DFT results

formula & space group & method & result \\
\hline
Mg4BaGe3 & P4/mmm, #123 & r²SCAN & volume per atom 23 Å³/atom \\
Mo2Ta(213) slab & I4/mmm, #139 & r²SCAN+rVV10 & WF 4.1 eV \\